RPBE ΔSCF on r²SCAN+rVV10 geometries run on Si-terminated bare CoSi2(111) surface (outermost trilayer Si-Co-Si), surface Co atom (bonded to 7 Si, and to Si of the adsorbate; 0.4 Å below the adsorbate-free surface's top heavy atom) beside reacted SiH3(NiPr2) (split into C6H16NSi (on Co and Si) and H (on Co and Si)), θ = 0.91 nm⁻² (remark: its lab check passed, but had no case like this; its calibration, in a metal, may not carry over; other products may be lower) finished: Fermi-referenced Co 2p3/2 XPS binding energy calibrated to a single measured peak = 778.71 eV